Relaxed structures from a DFT study of Ti(OiPr)4 adsorbed on bare Cu2O(111)

They can include metastable forms and reference structures, such as a clean host or a free molecule. Learned potentials proposed many of the starting structures, and made any amorphous part.

A slab (C12Cu64H28O36Ti), relaxed in r2SCAN+rVV10 with the first 48 atoms held:
141
Lattice="11.9648 0 0 -5.9824 10.3618 0 0 0 33" pbc="T T F"
O 3.5 1.739 5
O 9.482 1.739 5
O 0.509 6.92 5
O 6.491 6.92 5
Cu -1.04 2.603 5.627
Cu 4.942 2.603 5.627
Cu -4.031 7.784 5.627
Cu 1.951 7.784 5.627
Cu 3.378 0.077 5.687
Cu 9.361 0.077 5.687
Cu 2.124 2.662 5.716
Cu 8.107 2.662 5.716
Cu 0.387 5.258 5.687
Cu 6.369 5.258 5.687
Cu -0.867 7.843 5.716
Cu 5.116 7.843 5.716
O 0.505 3.472 6.111
O 6.487 3.472 6.111
O -2.486 8.653 6.111
O 3.496 8.653 6.111
Cu -2.011 4.684 6.224
Cu 3.971 4.684 6.224
Cu -5.002 9.865 6.224
Cu 0.98 9.865 6.224
O -0.15 0.395 7.472
O 5.833 0.395 7.472
O -3.141 5.576 7.472
O 2.841 5.576 7.472
Cu 0.05 3.676 7.914
Cu 6.032 3.676 7.914
Cu -2.941 8.857 7.914
Cu 3.041 8.857 7.914
Cu 1.334 1.229 8.211
Cu 4.325 1.218 8.158
Cu 7.316 1.229 8.211
Cu 10.307 1.218 8.158
Cu -1.658 6.41 8.211
Cu 1.334 6.399 8.158
Cu 4.325 6.41 8.211
Cu 7.316 6.399 8.158
Cu 2.772 3.872 8.253
Cu 8.754 3.872 8.253
Cu -0.219 9.053 8.253
Cu 5.763 9.053 8.253
O 2.842 2.11 8.836
O 8.824 2.11 8.836
O -0.149 7.291 8.836
O 5.833 7.291 8.836
O 5.667 4.014 9.713
O 2.649 8.958 9.736
O -0.12 3.754 9.764
O -3.237 8.996 9.753
Cu 7.273 4.72 10.326
Cu -1.738 9.956 10.305
Cu -0.203 2.017 10.408
Cu 5.701 2.302 10.423
Cu -1.624 4.595 10.436
Cu -3.162 7.25 10.374
Cu -4.745 9.821 10.442
Cu 4.145 9.823 10.42
Cu 1.222 9.96 10.379
Cu 1.32 4.666 10.526
Cu 4.192 4.803 10.53
Cu 2.937 2.013 10.65
Cu 8.592 2.153 10.65
Cu 2.655 7.29 10.572
Cu -0.29 7.159 10.657
Cu 5.617 7.407 10.656
O 5.72 0.544 10.967
O -3.125 5.498 10.986
O 11.663 0.284 11.072
O 2.718 5.596 11.35
O 3 1.903 12.476
O 8.414 2.267 12.475
Cu 1.335 2.745 12.521
O -0.468 7.015 12.486
O 5.393 7.623 12.479
Cu 7.869 5.912 12.552
Cu -0.622 9.985 12.583
Cu 10.149 2.858 12.667
Cu -0.304 5.185 12.676
Cu 4.334 3.135 12.821
Cu 3.782 8.45 12.81
Cu 2.875 0.106 12.878
Cu 8.288 0.462 12.85
Cu -0.233 0.674 12.868
Cu 7.003 3.39 12.868
Cu 0.945 8.139 12.885
Cu 7.074 8.226 12.93
Cu 5.517 5.859 12.971
Cu -1.967 7.976 12.954
Cu 2.246 5.129 13.095
O -0.2 3.451 13.35
O 2.282 9.154 13.529
O 5.571 4.194 13.623
O -3.37 8.854 13.658
H -1.939 5.552 14.441
O -0.221 1.181 14.677
O 1.584 4.663 14.81
H 4.967 9.661 14.791
H 3.463 6.663 14.921
H 8.332 5.518 14.985
H 3.351 1.071 15.145
H 9.226 3.252 15.082
Ti 0.376 3.047 15.202
H 1.07 7.326 15.18
C -2.591 5.379 15.304
H 3.959 2.724 15.381
C 11.316 0.059 15.5
H 4.072 5.14 15.602
H -4.608 9.671 15.658
H 9.337 0.868 15.767
C 9.561 3.973 15.847
C 3.388 5.973 15.774
C 3.741 1.777 15.884
C 1.955 5.502 15.928
C 0.986 6.663 16.048
O -1.023 3.721 16.11
H -2.366 6.135 16.06
H -0.039 6.3 16.12
H 4.677 1.373 16.277
C -5.485 9.826 16.29
C 10.155 0.476 16.375
O 1.512 2.48 16.487
H 3.708 6.519 16.665
H 6.174 8.856 16.691
H 1.871 4.878 16.823
H 7.701 3.942 16.917
H 1.21 7.253 16.94
H 3.799 9.975 16.931
C 2.733 1.987 16.999
H 0.76 0.111 17.127
H 10.476 1.24 17.086
C 8.759 3.763 17.118
H 2.515 1.015 17.46
H 8.873 2.748 17.495
H 3.62 3.852 17.661
H 9.094 4.461 17.888
C 3.261 2.913 18.086
H 4.095 2.435 18.603
H 2.48 3.131 18.817

A slab (C12Cu64H28O36Ti), relaxed in r2SCAN+rVV10 with the first 48 atoms held:
141
Lattice="11.9648 0 0 -5.9824 10.3618 0 0 0 33" pbc="T T F"
O 3.5 1.739 5
O 9.482 1.739 5
O 0.509 6.92 5
O 6.491 6.92 5
Cu -1.04 2.603 5.627
Cu 4.942 2.603 5.627
Cu -4.031 7.784 5.627
Cu 1.951 7.784 5.627
Cu 3.378 0.077 5.687
Cu 9.361 0.077 5.687
Cu 2.124 2.662 5.716
Cu 8.107 2.662 5.716
Cu 0.387 5.258 5.687
Cu 6.369 5.258 5.687
Cu -0.867 7.843 5.716
Cu 5.116 7.843 5.716
O 0.505 3.472 6.111
O 6.487 3.472 6.111
O -2.486 8.653 6.111
O 3.496 8.653 6.111
Cu -2.011 4.684 6.224
Cu 3.971 4.684 6.224
Cu -5.002 9.865 6.224
Cu 0.98 9.865 6.224
O -0.15 0.395 7.472
O 5.833 0.395 7.472
O -3.141 5.576 7.472
O 2.841 5.576 7.472
Cu 0.05 3.676 7.914
Cu 6.032 3.676 7.914
Cu -2.941 8.857 7.914
Cu 3.041 8.857 7.914
Cu 1.334 1.229 8.211
Cu 4.325 1.218 8.158
Cu 7.316 1.229 8.211
Cu 10.307 1.218 8.158
Cu -1.658 6.41 8.211
Cu 1.334 6.399 8.158
Cu 4.325 6.41 8.211
Cu 7.316 6.399 8.158
Cu 2.772 3.872 8.253
Cu 8.754 3.872 8.253
Cu -0.219 9.053 8.253
Cu 5.763 9.053 8.253
O 2.842 2.11 8.836
O 8.824 2.11 8.836
O -0.149 7.291 8.836
O 5.833 7.291 8.836
O 5.715 3.968 9.728
O -3.202 9.095 9.742
O -0.23 3.707 9.76
O 2.723 8.868 9.751
Cu -0.25 1.966 10.418
Cu 5.763 2.248 10.41
Cu -1.706 4.658 10.363
Cu 7.244 4.81 10.357
Cu -3.19 7.378 10.424
Cu 1.28 9.864 10.352
Cu -1.687 9.974 10.356
Cu 1.252 4.581 10.482
Cu 4.217 4.709 10.545
Cu 2.724 7.178 10.539
Cu 4.206 9.72 10.486
Cu -4.721 9.839 10.489
Cu 8.645 1.89 10.641
Cu 2.959 2.044 10.654
Cu -0.275 7.152 10.654
Cu 5.819 7.306 10.665
O 5.815 0.494 10.964
O -3.165 5.623 10.973
O 11.681 0.251 11.152
O 2.688 5.468 11.285
O 8.48 1.715 12.468
O 3.012 1.998 12.487
Cu 1.276 2.688 12.496
O -0.429 6.955 12.478
O 5.849 7.353 12.496
Cu -0.255 9.893 12.594
Cu 10.034 2.671 12.747
Cu 8.682 4.808 12.674
Cu -0.507 5.126 12.663
Cu 4.161 8.088 12.745
Cu 4.498 3.05 12.802
Cu 3.058 0.213 12.931
Cu 6.013 5.554 12.867
Cu 1.113 7.856 12.939
Cu -4.536 8.217 12.874
Cu 2.428 10.279 12.885
Cu -0.328 0.601 12.958
Cu 7.183 2.899 12.961
Cu 2.122 5.081 13.009
Cu -1.787 8.052 13.013
O -0.297 3.387 13.276
O 5.869 3.923 13.609
O 2.621 8.614 13.55
O -3.137 8.976 13.731
H -2.394 4.739 14.521
H 3.707 6.193 14.496
O -0.519 1.24 14.712
O 1.486 4.684 14.752
H 5.847 8.951 14.76
H 9.851 0.019 15.11
H 3.651 2.617 15.068
Ti 0.223 3.118 15.137
H 1.481 6.614 15.439
C 3.476 5.849 15.513
H -0.987 6.537 15.495
C 10.796 0.293 15.603
H 2.192 0.645 15.609
C -2.238 4.787 15.642
H 4.011 4.914 15.686
C 1.982 5.67 15.702
H -2.712 6.89 15.679
C 5.654 9.401 15.741
H 4.513 1.324 15.912
C 3.729 2.077 16.015
H 8.238 3.258 15.955
O -1.149 3.945 15.963
H 7.614 4.905 16.011
C -1.907 6.223 15.996
H 3.852 6.609 16.2
H -5.349 9.613 16.208
O 1.355 2.367 16.331
C 8.459 4.272 16.292
H 5.124 8.662 16.345
C 2.407 1.415 16.366
H 9.831 1.786 16.838
H 4.027 2.787 16.79
C 10.466 0.909 16.949
C 1.649 5.326 17.142
H -1.767 6.322 17.075
H 0.585 5.131 17.276
H 8.565 4.272 17.379
H -0.595 1.205 17.484
H 2.204 4.451 17.478
H 9.93 0.173 17.55
C 2.454 0.776 17.744
H 3.238 0.016 17.777
H 1.919 6.177 17.77
H 1.505 0.304 17.996
H 2.672 1.536 18.498

A slab (C12Cu64H28O36Ti), relaxed in r2SCAN+rVV10 with the first 48 atoms held:
141
Lattice="11.9648 0 0 -5.9824 10.3618 0 0 0 33" pbc="T T F"
O 3.5 1.739 5
O 9.482 1.739 5
O 0.509 6.92 5
O 6.491 6.92 5
Cu -1.04 2.603 5.627
Cu 4.942 2.603 5.627
Cu -4.031 7.784 5.627
Cu 1.951 7.784 5.627
Cu 3.378 0.077 5.687
Cu 9.361 0.077 5.687
Cu 2.124 2.662 5.716
Cu 8.107 2.662 5.716
Cu 0.387 5.258 5.687
Cu 6.369 5.258 5.687
Cu -0.867 7.843 5.716
Cu 5.116 7.843 5.716
O 0.505 3.472 6.111
O 6.487 3.472 6.111
O -2.486 8.653 6.111
O 3.496 8.653 6.111
Cu -2.011 4.684 6.224
Cu 3.971 4.684 6.224
Cu -5.002 9.865 6.224
Cu 0.98 9.865 6.224
O -0.15 0.395 7.472
O 5.833 0.395 7.472
O -3.141 5.576 7.472
O 2.841 5.576 7.472
Cu 0.05 3.676 7.914
Cu 6.032 3.676 7.914
Cu -2.941 8.857 7.914
Cu 3.041 8.857 7.914
Cu 1.334 1.229 8.211
Cu 4.325 1.218 8.158
Cu 7.316 1.229 8.211
Cu 10.307 1.218 8.158
Cu -1.658 6.41 8.211
Cu 1.334 6.399 8.158
Cu 4.325 6.41 8.211
Cu 7.316 6.399 8.158
Cu 2.772 3.872 8.253
Cu 8.754 3.872 8.253
Cu -0.219 9.053 8.253
Cu 5.763 9.053 8.253
O 2.842 2.11 8.836
O 8.824 2.11 8.836
O -0.149 7.291 8.836
O 5.833 7.291 8.836
O 5.661 3.995 9.714
O 2.633 8.965 9.729
O -0.124 3.765 9.763
O -3.224 8.999 9.754
Cu 7.262 4.715 10.326
Cu -1.722 9.955 10.299
Cu -0.202 2.026 10.397
Cu 5.695 2.288 10.439
Cu -1.626 4.605 10.439
Cu -3.158 7.25 10.36
Cu -4.737 9.822 10.426
Cu 4.136 9.828 10.402
Cu 1.213 9.965 10.386
Cu 1.315 4.676 10.52
Cu 4.19 4.799 10.521
Cu 2.941 1.981 10.648
Cu 2.646 7.295 10.561
Cu 8.611 2.186 10.654
Cu -0.319 7.17 10.66
Cu 5.616 7.417 10.655
O 11.666 0.284 11.036
O 5.72 0.536 11.009
O -3.136 5.499 10.976
O 2.717 5.6 11.335
O 2.993 1.859 12.475
O 8.443 2.324 12.482
Cu 1.336 2.728 12.483
Cu 7.881 5.978 12.534
O -0.527 7.038 12.494
O 5.376 7.639 12.475
Cu -0.722 9.979 12.605
Cu 10.174 2.905 12.7
Cu -0.295 5.221 12.696
Cu 8.295 0.509 12.811
Cu -0.256 0.651 12.835
Cu 4.313 3.12 12.804
Cu 3.761 8.49 12.754
Cu 2.817 0.085 12.95
Cu 7.01 3.422 12.867
Cu 5.52 5.863 12.938
Cu 0.887 8.162 12.876
Cu -2.036 7.961 13.014
Cu 7.034 8.237 12.995
Cu 2.272 5.086 13.074
O -0.157 3.485 13.353
O 2.243 9.187 13.454
O 5.546 4.196 13.589
O -3.421 8.847 13.757
H -2.174 5.106 14.446
O -0.303 1.164 14.628
H 3.789 6.282 14.594
O 1.677 4.645 14.826
H 4.773 9.695 14.769
H 3.929 1.296 14.866
Ti 0.495 2.974 15.137
H 2.414 7.238 15.193
C 11.091 0.122 15.462
H 9.16 1.075 15.477
C -2.223 5.406 15.5
C 3.143 6.469 15.462
H 4.425 2.766 15.723
H -3.194 5.879 15.666
H -1.437 6.145 15.682
H -4.942 9.565 15.829
C 4.123 1.724 15.854
C 2.463 5.191 15.91
H 9.152 3.449 16.138
C 9.868 0.641 16.188
O 1.777 2.253 16.175
O -0.785 3.595 16.208
H 3.23 4.449 16.162
H 4.959 1.175 16.295
H 3.783 6.86 16.259
C -2.054 4.198 16.405
C 6.144 9.888 16.391
C 2.892 1.594 16.735
H 3.384 10.178 16.7
H 2.634 0.529 16.799
H 10.148 1.397 16.925
H 0.803 6.161 16.875
H 5.72 9.019 16.9
H 0.465 0.254 17.146
C 1.597 5.455 17.129
H 1.142 4.544 17.513
C -2.193 4.554 17.875
H 2.208 5.894 17.921
C 3.124 2.125 18.142
H 3.417 3.177 18.111
H 8.777 4.955 18.075
H -1.451 5.306 18.152
H -2.04 3.672 18.498
H 3.92 1.56 18.632
H 2.215 2.037 18.738

The free adsorbate (C12H28O4Ti), relaxed in r2SCAN+rVV10:
45
C12H28O4Ti
Ti -0.016 -0.09 -0.187
C -3.632 0.489 1.342
C -2.846 0.987 0.141
C -3.124 2.449 -0.162
O -1.465 0.818 0.393
H -3.4 -0.558 1.543
H -3.371 1.075 2.226
H -4.706 0.581 1.167
H -3.113 0.383 -0.739
H -2.846 3.066 0.696
H -2.546 2.779 -1.026
H -4.184 2.604 -0.373
C 3.098 -1.25 0.918
C 1.921 -1.306 1.878
C 2.126 -0.414 3.091
O 0.727 -0.931 1.225
H 2.918 -1.885 0.049
H 3.245 -0.226 0.567
H 4.013 -1.586 1.41
H 1.784 -2.343 2.218
H 1.255 -0.454 3.745
H 3.005 -0.728 3.658
H 2.271 0.62 2.771
C 0.696 3.367 -0.979
C 1.771 2.294 -0.99
C 2.669 2.388 -2.212
O 1.181 1.011 -0.963
H 1.144 4.362 -0.959
H 0.08 3.282 -1.877
H 0.049 3.255 -0.108
H 2.39 2.399 -0.086
H 2.072 2.282 -3.12
H 3.417 1.595 -2.198
H 3.181 3.351 -2.241
C -2.032 -2.931 -0.411
C -0.939 -2.674 -1.437
C 0.274 -3.561 -1.212
O -0.552 -1.313 -1.406
H -2.377 -3.965 -0.459
H -2.885 -2.273 -0.588
H -1.649 -2.742 0.595
H -1.339 -2.862 -2.443
H 0.005 -4.615 -1.305
H 1.052 -3.334 -1.941
H 0.674 -3.392 -0.209

A slab (C12Cu64H28O36Ti), relaxed in r2SCAN+rVV10 with the first 48 atoms held:
141
Lattice="11.9648 0 0 -5.9824 10.3618 0 0 0 33" pbc="T T F"
O 3.5 1.739 5
O 9.482 1.739 5
O 0.509 6.92 5
O 6.491 6.92 5
Cu -1.04 2.603 5.627
Cu 4.942 2.603 5.627
Cu -4.031 7.784 5.627
Cu 1.951 7.784 5.627
Cu 3.378 0.077 5.687
Cu 9.361 0.077 5.687
Cu 2.124 2.662 5.716
Cu 8.107 2.662 5.716
Cu 0.387 5.258 5.687
Cu 6.369 5.258 5.687
Cu -0.867 7.843 5.716
Cu 5.116 7.843 5.716
O 0.505 3.472 6.111
O 6.487 3.472 6.111
O -2.486 8.653 6.111
O 3.496 8.653 6.111
Cu -2.011 4.684 6.224
Cu 3.971 4.684 6.224
Cu -5.002 9.865 6.224
Cu 0.98 9.865 6.224
O -0.15 0.395 7.472
O 5.833 0.395 7.472
O -3.141 5.576 7.472
O 2.841 5.576 7.472
Cu 0.05 3.676 7.914
Cu 6.032 3.676 7.914
Cu -2.941 8.857 7.914
Cu 3.041 8.857 7.914
Cu 1.334 1.229 8.211
Cu 4.325 1.218 8.158
Cu 7.316 1.229 8.211
Cu 10.307 1.218 8.158
Cu -1.658 6.41 8.211
Cu 1.334 6.399 8.158
Cu 4.325 6.41 8.211
Cu 7.316 6.399 8.158
Cu 2.772 3.872 8.253
Cu 8.754 3.872 8.253
Cu -0.219 9.053 8.253
Cu 5.763 9.053 8.253
O 2.842 2.11 8.836
O 8.824 2.11 8.836
O -0.149 7.291 8.836
O 5.833 7.291 8.836
O -3.331 8.971 9.736
O 2.748 9.185 9.727
O -0.142 3.664 9.762
O 5.714 3.832 9.751
Cu 1.282 4.72 10.327
Cu 7.285 4.664 10.303
Cu 5.682 2.113 10.443
Cu -1.612 4.57 10.431
Cu 4.246 4.787 10.357
Cu -3.19 7.232 10.372
Cu 2.727 7.457 10.4
Cu -1.821 9.807 10.428
Cu 1.2 9.962 10.398
Cu 4.264 9.941 10.517
Cu -0.172 1.981 10.56
Cu 8.745 2.303 10.647
Cu -4.779 9.793 10.582
Cu 2.831 1.873 10.655
Cu -0.255 7.102 10.65
Cu 5.66 7.251 10.659
O -3.125 5.477 10.962
O 2.746 5.704 10.958
O 5.634 0.373 11.088
O 11.733 0.31 11.389
Cu 8.541 0.583 12.515
O 2.906 1.602 12.483
O 8.64 2.448 12.477
Cu 2.7 4.62 12.505
O -0.256 6.942 12.48
O 5.424 7.2 12.488
Cu 7.884 5.58 12.596
Cu 1.145 8.126 12.626
Cu 3.936 8.261 12.653
Cu -1.582 2.969 12.787
Cu 0.018 5.147 12.794
Cu -3.174 10.159 12.828
Cu 6.004 0.207 12.884
Cu 1.434 2.611 12.906
Cu -1.885 7.716 12.866
Cu 7.086 7.862 12.928
Cu 4.24 2.765 12.976
Cu 7.046 3.218 12.957
Cu 5.459 5.425 12.976
Cu 11.008 0.237 13.119
O 2.485 9.226 13.268
O 0 3.489 13.507
O -3.338 8.519 13.568
O 5.513 3.786 13.728
H 2.71 6.602 14.254
O 0.504 10.28 14.681
H 0.922 0.505 14.812
H 4.451 0.041 14.861
O 10.213 0.022 14.861
Ti 2.362 9.715 15.206
H -0.59 2.452 15.378
C 2.693 6.667 15.365
C 5.317 0.035 15.542
H 0.626 6.057 15.483
H 4.821 6.995 15.496
H 6.567 9.254 15.468
H 5.397 2.186 15.588
H 1.78 4.724 15.567
H 4.342 5.292 15.603
O 2.391 8.002 15.719
C -5.458 10.324 15.681
H -0.857 8.271 15.779
C 1.597 5.755 15.882
C 4.068 6.309 15.896
C 11.07 0.401 15.974
C -1 1.892 16.222
C 5.34 1.351 16.29
H 9.923 2.179 16.37
C -0.795 9.161 16.408
H 1.175 0.184 16.531
H 4.719 10.214 16.845
O 8.243 0.098 16.855
H 4.425 1.458 16.878
H 6.198 1.409 16.958
H 1.557 5.793 16.973
H 4.078 6.378 16.986
H -1.709 9.22 17.003
H -0.437 2.167 17.118
H 0.057 9.051 17.08
C 8.098 0.046 18.259
H 2.144 8.248 18.309
H 7.02 0.106 18.474
H 8.402 2.175 18.469
H 3.713 9 18.613
H 9.854 1.203 18.751
C 2.64 9.087 18.798
C 8.775 1.246 18.901
H 2.468 9.024 19.874
H 8.576 1.257 19.975

A slab (C12Cu64H28O36Ti), relaxed in r2SCAN+rVV10 with the first 48 atoms held:
141
Lattice="11.9648 0 0 -5.9824 10.3618 0 0 0 33" pbc="T T F"
O 3.5 1.739 5
O 9.482 1.739 5
O 0.509 6.92 5
O 6.491 6.92 5
Cu -1.04 2.603 5.627
Cu 4.942 2.603 5.627
Cu -4.031 7.784 5.627
Cu 1.951 7.784 5.627
Cu 3.378 0.077 5.687
Cu 9.361 0.077 5.687
Cu 2.124 2.662 5.716
Cu 8.107 2.662 5.716
Cu 0.387 5.258 5.687
Cu 6.369 5.258 5.687
Cu -0.867 7.843 5.716
Cu 5.116 7.843 5.716
O 0.505 3.472 6.111
O 6.487 3.472 6.111
O -2.486 8.653 6.111
O 3.496 8.653 6.111
Cu -2.011 4.684 6.224
Cu 3.971 4.684 6.224
Cu -5.002 9.865 6.224
Cu 0.98 9.865 6.224
O -0.15 0.395 7.472
O 5.833 0.395 7.472
O -3.141 5.576 7.472
O 2.841 5.576 7.472
Cu 0.05 3.676 7.914
Cu 6.032 3.676 7.914
Cu -2.941 8.857 7.914
Cu 3.041 8.857 7.914
Cu 1.334 1.229 8.211
Cu 4.325 1.218 8.158
Cu 7.316 1.229 8.211
Cu 10.307 1.218 8.158
Cu -1.658 6.41 8.211
Cu 1.334 6.399 8.158
Cu 4.325 6.41 8.211
Cu 7.316 6.399 8.158
Cu 2.772 3.872 8.253
Cu 8.754 3.872 8.253
Cu -0.219 9.053 8.253
Cu 5.763 9.053 8.253
O 2.842 2.11 8.836
O 8.824 2.11 8.836
O -0.149 7.291 8.836
O 5.833 7.291 8.836
O -0.359 3.732 9.731
O 5.814 4.012 9.732
O -3.144 8.982 9.763
O 2.778 8.996 9.757
Cu 4.21 4.722 10.336
Cu 1.287 9.948 10.324
Cu -0.256 2.007 10.415
Cu 5.822 2.293 10.425
Cu 1.149 4.586 10.4
Cu 2.711 7.25 10.376
Cu -1.681 9.953 10.377
Cu -1.775 4.677 10.489
Cu 7.309 4.795 10.517
Cu 4.287 9.814 10.467
Cu -4.627 9.854 10.46
Cu 8.621 1.972 10.638
Cu -3.12 7.303 10.576
Cu 2.99 2.166 10.658
Cu -0.134 7.202 10.665
Cu 5.961 7.418 10.66
O 5.789 0.534 10.966
O 2.636 5.499 10.986
O 11.786 0.293 11.137
O -3.176 5.592 11.317
O 8.505 1.855 12.465
O 3.112 2.299 12.487
Cu 10.154 2.703 12.541
Cu 3.637 5.892 12.54
O -0.041 7.075 12.504
O 6.103 7.622 12.488
Cu 1.373 2.901 12.612
Cu -0.16 5.246 12.629
Cu 0.145 10.004 12.603
Cu 7.208 3.12 12.83
Cu -4.281 8.503 12.833
Cu 8.618 0.067 12.906
Cu 3.217 0.497 12.881
Cu -0.102 0.696 12.937
Cu 4.539 3.408 12.865
Cu -1.447 8.184 12.938
Cu 4.417 8.198 12.94
Cu 5.989 5.854 12.976
Cu 1.482 7.98 12.986
Cu -2.706 5.095 13.054
O -0.271 3.497 13.243
O 5.983 4.19 13.625
O -2.784 9.196 13.576
O 2.906 8.821 13.69
H 1.837 4.839 14.355
H 8.007 6.577 14.549
O -0.001 1.325 14.702
O -2.003 4.761 14.797
H 8.124 1.803 14.928
Ti -0.683 3.191 15.135
H -4.834 10.04 15.083
H -1.604 6.726 15.245
H 4.675 9.454 15.29
H 3.226 3.147 15.463
C 1.839 4.801 15.465
C 0.449 0.311 15.648
H 3.986 4.732 15.61
C 8.288 6.328 15.582
H 0.76 6.665 15.635
H 2.52 6.836 15.643
C -2.221 5.909 15.657
O 0.723 4.019 15.883
C 3.123 4.135 15.917
H 7.631 5.525 15.925
H 8.524 0.474 16.03
C 8.09 1.473 15.969
C 1.69 6.215 15.992
C 5.27 9.828 16.128
H -3.848 7.224 16.183
H 7.04 1.418 16.265
H 2.051 1.53 16.429
O 10.179 2.61 16.442
H 8.351 3.444 16.726
H 5.646 8.969 16.69
H 10.603 0.051 16.779
C 1.208 0.945 16.794
C 8.832 2.464 16.85
H 3.131 4.028 17.004
C -1.802 5.678 17.099
H 1.682 6.216 17.084
H -0.783 5.304 17.174
H 1.592 0.159 17.448
H 0.559 1.594 17.386
H -2.47 4.978 17.601
H -1.854 6.632 17.626
C 8.806 2.075 18.318
H 9.26 1.092 18.459
H 7.778 2.034 18.682
H 9.362 2.798 18.917

A slab (C12Cu64H28O36Ti), relaxed in r2SCAN+rVV10 with the first 48 atoms held:
141
Lattice="11.9648 0 0 -5.9824 10.3618 0 0 0 33" pbc="T T F"
O 3.5 1.739 5
O 9.482 1.739 5
O 0.509 6.92 5
O 6.491 6.92 5
Cu -1.04 2.603 5.627
Cu 4.942 2.603 5.627
Cu -4.031 7.784 5.627
Cu 1.951 7.784 5.627
Cu 3.378 0.077 5.687
Cu 9.361 0.077 5.687
Cu 2.124 2.662 5.716
Cu 8.107 2.662 5.716
Cu 0.387 5.258 5.687
Cu 6.369 5.258 5.687
Cu -0.867 7.843 5.716
Cu 5.116 7.843 5.716
O 0.505 3.472 6.111
O 6.487 3.472 6.111
O -2.486 8.653 6.111
O 3.496 8.653 6.111
Cu -2.011 4.684 6.224
Cu 3.971 4.684 6.224
Cu -5.002 9.865 6.224
Cu 0.98 9.865 6.224
O -0.15 0.395 7.472
O 5.833 0.395 7.472
O -3.141 5.576 7.472
O 2.841 5.576 7.472
Cu 0.05 3.676 7.914
Cu 6.032 3.676 7.914
Cu -2.941 8.857 7.914
Cu 3.041 8.857 7.914
Cu 1.334 1.229 8.211
Cu 4.325 1.218 8.158
Cu 7.316 1.229 8.211
Cu 10.307 1.218 8.158
Cu -1.658 6.41 8.211
Cu 1.334 6.399 8.158
Cu 4.325 6.41 8.211
Cu 7.316 6.399 8.158
Cu 2.772 3.872 8.253
Cu 8.754 3.872 8.253
Cu -0.219 9.053 8.253
Cu 5.763 9.053 8.253
O 2.842 2.11 8.836
O 8.824 2.11 8.836
O -0.149 7.291 8.836
O 5.833 7.291 8.836
O 5.667 3.901 9.735
O -3.264 9.038 9.745
O 2.694 8.999 9.743
O -0.131 3.785 9.755
Cu 7.246 4.708 10.3
Cu -1.631 4.648 10.417
Cu -3.205 7.295 10.376
Cu -1.762 9.912 10.407
Cu 1.227 9.921 10.424
Cu 4.205 9.872 10.397
Cu -0.193 2.074 10.475
Cu 5.682 2.194 10.461
Cu 4.208 4.733 10.535
Cu 2.706 7.281 10.485
Cu -4.752 9.866 10.484
Cu 8.643 2.258 10.643
Cu 1.305 4.673 10.552
Cu -0.272 7.199 10.649
Cu 2.807 2.054 10.66
Cu 5.726 7.271 10.656
O -3.164 5.532 10.936
O 5.715 0.446 11.081
O 11.678 0.343 11.15
O 2.747 5.594 11.301
O 2.806 1.942 12.491
O 8.483 2.398 12.464
O -0.365 7.176 12.476
O 5.572 7.335 12.485
Cu 4 8.331 12.502
Cu 7.933 5.67 12.607
Cu 8.478 0.57 12.685
Cu -0.262 5.35 12.735
Cu 1.127 8.262 12.659
Cu 2.793 0.141 12.845
Cu 1.209 2.816 12.759
Cu 10.179 3.041 12.783
Cu 11.116 0.243 12.909
Cu 4.268 2.969 12.907
Cu -1.927 8.049 12.872
Cu 7.205 8.072 12.892
Cu -0.558 10.352 12.879
Cu 6.992 3.319 12.998
Cu 5.553 5.585 13.039
Cu 2.659 6.196 13.062
O -0.226 3.676 13.417
O 2.569 9.216 13.362
O -3.332 8.88 13.625
O 5.501 3.951 13.789
H 0.027 9.556 14.395
O 10.514 0.022 14.691
H 5.187 0.83 14.761
O 2.597 7.015 14.775
H 2.022 4.334 14.866
H 1.182 0.044 14.987
H -0.571 1.844 14.974
H 7.542 1.128 15.139
H 0.099 5.939 15.061
Ti 3.264 8.893 15.196
C -0.24 10.326 15.168
H 6.69 7.681 15.473
C 11.257 0.927 15.562
H 3.595 4.71 15.605
H 5.746 6.183 15.612
C 2.513 4.79 15.736
C 7.031 0.437 15.832
H -0.912 9.802 15.85
C 0.657 0.361 15.892
C 2.076 6.234 15.88
C 0.568 6.381 15.947
H 0.286 7.433 16.011
O 1.908 9.701 16.09
C 6.29 6.946 16.177
H 1.263 1.129 16.38
H 9.51 1.759 16.498
O 4.312 8.27 16.525
H 2.218 4.213 16.617
H -5.4 9.866 16.56
H 7.133 6.462 16.676
C 10.445 1.278 16.789
H 0.177 5.863 16.826
H 2.514 6.66 16.788
H 6.094 2.031 16.933
C 6.721 1.159 17.131
C 5.367 7.605 17.185
H 10.219 0.392 17.387
H -0.957 1.982 17.405
H 7.637 1.488 17.619
H 4.346 5.764 17.691
H 5.925 8.373 17.741
H 6.19 0.488 17.81
C 4.817 6.609 18.196
H 5.632 6.223 18.812
H 4.085 7.087 18.848
